Calculated properties

V3PdC in C2/m by r²SCAN → nearest neighbours (V–C) 1.96 Å, nearest neighbours (V–Pd) 2.68 Å
LuAgO₂ in P6₃/mmc by r²SCAN → nearest neighbours (Ag–O) 2.07 Å, nearest neighbours (Lu–O) 2.23 Å
CsCrP2Se6S in C2 by r2SCAN+rVV10 → nearest neighbours (P–S) 2.15 Å, nearest neighbours (P–Se) 2.18 Å, nearest neighbours (Cr–Se) 2.53 Å, nearest neighbours (Cs–S) 3.53 Å
Y4FeTe in Pnma by r²SCAN → nearest neighbours (Y–Fe) 2.85 Å, nearest neighbours (Y–Te) 3.20 Å
NiRh₂Zn in Cm by r²SCAN → nearest neighbours (Rh–Zn) 2.57 Å, nearest neighbours (Ni–Rh) 2.58 Å
LiSrMnBr₆ in P312 by r2SCAN+U+rVV10 → nearest neighbours (Mn–Br) 2.59 Å, nearest neighbours (Li–Br) 2.66 Å, nearest neighbours (Sr–Br) 3.04 Å
Sc₄HfGa₅ in P4/mmm by r²SCAN → nearest neighbours (Hf–Ga) 2.92 Å, nearest neighbours (Sc–Ga) 2.93 Å
CsPdS in C2/m by r2SCAN+rVV10 → nearest neighbours (Pd–S) 2.31 Å, nearest neighbours (Cs–Pd) 3.41 Å
Y₃ScPd₂ in Immm by r²SCAN → nearest neighbours (Y–Pd) 2.76 Å, nearest neighbours (Sc–Pd) 2.77 Å
C₅H₉ClN₆O₂ in P2₁ by r2SCAN+rVV10 → nearest neighbours (H–N) 1.01 Å, nearest neighbours (C–H) 1.09 Å, nearest neighbours (O–N) 1.22 Å, nearest neighbours (C–N) 1.28 Å, nearest neighbours (H–Cl) 2.05 Å
Sr₃Au₄Zn₂In₂ in P3̄m1 by r²SCAN → nearest neighbours (Au–Zn) 2.66 Å, nearest neighbours (Au–In) 2.76 Å, nearest neighbours (Sr–Au) 3.22 Å
Sc₂Cu₆Zn in P3̄m1 by r²SCAN → nearest neighbours (Cu–Cu) 2.42 Å, nearest neighbours (Cu–Zn) 2.44 Å, nearest neighbours (Sc–Cu) 2.79 Å